Computed values

With r²SCAN, we obtain for oxygen vacancy in TiN(001)/m-HfO2(010)/TiN(001) stack (+3.7 O/nm²) (4.3 Å from the electrode's outer plane at interface 1, in the monoclinic HfO2, at a site bonded to 4 Hf, 9.4×10¹³ per cm²) (remark: one site in one model; includes a wider rearrangement of the stack; only its sign was checked against measurements) an electron barrier shift (positive for an increase in effective work function) of -0.21 eV.